{"formula": "VIr3", "sg": "Pm-3m", "xc": "PBEsol", "remark": "without LO-TO splitting", "highest-frequency Γ mode without LO–TO splitting [cm⁻¹]": 185}